Calculated properties

compound, symmetry, method, remark, maximum zone-center phonon frequency (no LO-TO splitting) [1/cm]
In2GaP3, Cmc21, GFN1-xTB (tight binding), without LO-TO splitting, 361
CdAs2, Pna21, DFT (PBEsol), without LO-TO splitting, 261
cubic intermetallic MgPt6Ag, No. 225, PET-OMAD-S (machine-learned potential), without LO-TO splitting, 275
RbYIn2I6, R3, SevenNet-0 (machine-learned potential), without LO-TO splitting, 129